DFT results

freestanding ZrO₂ membrane with (111) faces and 6 cation layers, derived from the polar oIII polymorph (Pca2_1), polar axis c, with 1 × (OH⁻ added on the positive face and H⁺ added on the negative face), doped with 1 Ti for Zr per 46 Å² cell, dopants in the outermost cation layer at the polarization's negative face
functional: r2SCAN on r2SCAN+rVV10 geometries
remark: the same calculation in r2SCAN+rVV10 missed its lab check
segregation energy from the film's middle (negative if favorable): -0.237 eV per Ti